{"formula": "hexagonal O9PbSi4", "sg": "P-6c2", "xc": "SevenNet-l3i5 (machine-learned potential)", "average volume per atom [Å3/atom]": 12.3}